Calculated properties

Al2GaInP4 in Amm2, No. 38 (+1% equibiaxial strain in (001)) was studied in HSE06, where its calculated band gap equals 2.19 eV. Sr2La2Ag2Se3S3 in Cm was studied in r2SCAN (remark: doubtful), where its hole mass (harmonic mean over directions) equals 0.586 m_e. Within HISS, InZnY2 in P4/mmm, No. 123 (+1.2% [001] uniaxial strain) is found to have a calculated band gap of 0.00 eV. Within PBEsol, AuAg2Rb3Cl6 in C2/m, No. 12 is found to have a calculated band gap of 3.50 eV.